First-principles data

Ta2BP (P63/mmc, hexagonal), (11-20) face, t_film = 5.0 Å by PBEsol → near-Fermi-level density of states (DOS, window half-width ≈ 0.2 eV) 0.502 states/eV per atom